Calculated properties

clean monoclinic WO3(001) surface, band of the symmetric Mo-O stretch of O bonded to Mo and W (one mode per cell) at the reacting site after the step MoO2Cl2 → MoO2Cl* + Cl*, cell covering 1.1 square nanometres; PBEsol (remark: the product may have lower forms); mean internuclear distance r of the bonds taking part in the stretch: 1.742 Å
hydroxylated monoclinic ZrO2(-111), with 4.5 bridging OH per nm², band of the Zr-O stretch of O bonded to Mo and Zr (mixed with the antisymmetric Zr-O stretch of O bonded to Mo and three Zr; Mo-O stretch of O bonded to Mo and three Zr; one mode per cell) at the reacting site after the step O-H* + MoO2Cl2 → O-MoO2Cl* + HCl, 1.3 nm² cell; rev-vdW-DF2 (remark: the product may have lower forms); mean internuclear distance r of the bonds taking part in the stretch: 2.249 Å
α-cristobalite SiO2(101) with 4.9 single silanols per nm², band of the O-H stretch of hydrogen-bonded OH bonded to Si (the higher in wavenumber of 2 such; one mode per cell) at the reacting site after the step Hf-O-H* + GaMe3 → Hf-O-GaMe2* + CH4 (earlier: HfCl4 binds at O-H and loses Cl as HCl, then H2O replaces the grafted group's Cl with OH, releasing HCl (three times)), 1.6 nm² cell; PBEsol (remark: the product may have lower forms); mean internuclear distance r of the bonds taking part in the stretch: 1.001 Å
amorphous InGaZnO4 with a surface OH density of 6.9 nm⁻², band of the Ga-O stretch of O bonded to Ga and Si (mixed with the antisymmetric Si-Cl stretch of Cl bonded to Si; the lower in wavenumber of 2 such; one mode per cell) at the reacting site after the step O-H* + O-Si(SiCl3)Cl2* → (O)2Si(SiCl3)Cl* + HCl (earlier: Si2Cl6 binds at O-H and loses Cl as HCl; SiCl3 = trichlorosilyl), cell covering 1.2 square nanometres; rev-vdW-DF2 (remark: one small patch, and a learned potential made the glass; the product may have lower forms); mean internuclear distance r of the bonds taking part in the stretch: 1.864 Å
otherwise H-covered Si(110), band of the symmetric Ge-H stretch of GeH3 bonded to Si (mixed with the symmetric Ge-H stretch of GeH3 bonded to Ge; one mode per cell) at the reacting site after the step Ge2H6(g) → GeH3* + GeH3* (at two bonded surface atoms (bare Si and bare Ge)), 1.3 nm² cell; r²SCAN+rVV10 (remark: the product may have lower forms); mean internuclear distance r of the bonds taking part in the stretch: 1.533 Å; bond-projected interatomic force constant in Cartesian coordinates: 15.4 eV/Å²; relative contribution of the named vibration to the band: 76 %
clean (111) surface of aluminum, band of the Al-N stretch of N bonded to Al, two C and Hf (mixed with the motion of the slab's own bonds; one mode per cell) at the reacting site after the step Hf(NMe2)4 → Hf(NMe2)3* + NMe2*, cell covering 1.1 square nanometres; r²SCAN+rVV10 (remark: the product may have lower forms); mean internuclear distance r of the bonds taking part in the stretch: 2.029 Å; bond-projected interatomic force constant in Cartesian coordinates: 3.8 eV/Å²; relative contribution of the named vibration to the band: 29 %
bare β-Si3N4(0001), band of the antisymmetric C-H stretch of CH3 bonded to N (the 3rd highest in wavenumber of 3 such; one mode per cell) at the reacting site after the step SiMe3(NMe2) → SiMe3* + NMe2*, 1.5 nm² cell; PBEsol (remark: the product may have lower forms); mean internuclear distance r of the bonds taking part in the stretch: 1.108 Å
Ru(0001) surface with a (2×2) overlayer of O in hcp hollows at 0.25 ML coverage, band of the Ru-O stretch of O bonded to three Ru and Si (one mode per cell) at the reacting site after the step SiMe3(NMe2) → SiMe3* + NMe2*, cell covering 1.0 square nanometres; rev-vdW-DF2 (remark: the product may have lower forms); mean internuclear distance r of the bonds taking part in the stretch: 2.169 Å
hydroxylated monoclinic HfO2(-111), with 2.3 terminal OH and 2.3 bridging OH per nm², band of the Hf-O stretch of OH bonded to two Hf (mixed with the Hf-F stretch of F bonded to Hf and W; the higher in wavenumber of 2 such; one mode per cell) at the reacting site after the step O-H* + WF6 → O-WF5* + HF, 1.3 nm² cell; PBEsol (remark: other bonds also changed, which the equation doesn't show; the product may have lower forms); mean internuclear distance r of the bonds taking part in the stretch: 2.084 Å
(0001)-oriented α-Al2O3 with a hydroxylated surface (15.3 bridging OH sites/nm²), band of the antisymmetric C-H stretch of CH3 bonded to Si (6 modes per cell) at the reacting site before the step O-SiMe3* + Al2Me6 → O-Al2Me5* + SiMe4 (earlier: SiMe3(NMe2) binds at O-H and loses NMe2 as HNMe2), cell covering 1.4 square nanometres; r²SCAN+rVV10; mean internuclear distance r of the bonds taking part in the stretch: 1.095 Å; bond-projected interatomic force constant in Cartesian coordinates: 29.8 eV/Å²
clean (111) surface of rhodium, band of the symmetric N-H stretch of NH2 bonded to two Rh (2 modes per cell) at the reacting site after the step N2H4 → NH2* + NH2* (N2H4 dissociates at its N-N bond), cell covering 1.0 square nanometres; PBEsol (remark: the product may have lower forms); mean internuclear distance r of the bonds taking part in the stretch: 1.027 Å
clean (110) surface of molybdenum, band of the symmetric Mo-C stretch of CH3 bonded to three Mo (one mode per cell) at the reacting site after the step Pt(MeCp)Me3 → Pt(MeCp)Me2* + Me*, cell covering 1.1 square nanometres; PBEsol (remark: other bonds also changed, which the equation doesn't show; the product may have lower forms); mean internuclear distance r of the bonds taking part in the stretch: 2.336 Å
bare (0001) surface of hexagonal La2O3, band of the Hf-Cl stretch of Cl bonded to Hf and La (one mode per cell) at the reacting site after the step HfCl4 → HfCl3* + Cl*, cell covering 1.2 square nanometres; rev-vdW-DF2 (remark: other bonds also changed, which the equation doesn't show; the product may have lower forms); mean internuclear distance r of the bonds taking part in the stretch: 2.441 Å
(OH + H)/GaAs(110) at full coverage (one OH atop each surface Ga, one H atop each surface As), band of the symmetric Mo-O stretch of O bonded to Mo (one mode per cell) at the reacting site after the step O-H* + MoO2Cl2 → O-MoO2Cl* + HCl, cell covering 1.4 square nanometres; r²SCAN+rVV10 (remark: the product may have lower forms); mean internuclear distance r of the bonds taking part in the stretch: 1.704 Å; bond-projected interatomic force constant in Cartesian coordinates: 45.6 eV/Å²
clean (111) surface of iridium, band of the Ir-H stretch of IrH bonded to 9 Ir (one mode per cell) at the reacting site before the step Cl* + H* → HCl (earlier: HCl dissociates at a bond to H), cell covering 1.0 square nanometres; r²SCAN+rVV10; mean internuclear distance r of the bonds taking part in the stretch: 1.592 Å; bond-projected interatomic force constant in Cartesian coordinates: 16.5 eV/Å²
clean Ge(100)-p(2×2) with buckled dimers, band of the antisymmetric C-H stretch of CH3 bonded to Si (6 modes per cell) at the reacting site after the step SiMe3(NMe2) → SiMe3* + NMe2*, cell covering 1.3 square nanometres; r²SCAN+rVV10 (remark: the product may have lower forms); mean internuclear distance r of the bonds taking part in the stretch: 1.094 Å; bond-projected interatomic force constant in Cartesian coordinates: 30.0 eV/Å²
AlN(10-10), with one OH on each top Al and one H on each top N, band of the antisymmetric C-H stretch of CH3 bonded to Si (6 modes per cell) at the reacting site after the step O-H* + SiMe3(NMe2) → O-SiMe3* + HNMe2, 0.9 nm² cell; rev-vdW-DF2 (remark: the product may have lower forms); mean internuclear distance r of the bonds taking part in the stretch: 1.103 Å